Simulation summary

According to DFT (PBEsol), Ge diffusion in the Σ9 symmetric tilt grain boundary of fcc Cu with (221) boundary plane and [1-10] tilt axis (remark: the same calculation in r2SCAN missed its lab check) has an Ea along [1-10], with any defect formation energy included of 1.02 eV, an Ea along [11-4], with any defect formation energy included of 1.06 eV, a change in diffusion activation energy from bulk to boundary (direction of lowest activation energy) of -0.85 eV and a difference between grain-boundary and bulk activation energies plus segregation energy (lowest-barrier direction) of -1.09 eV.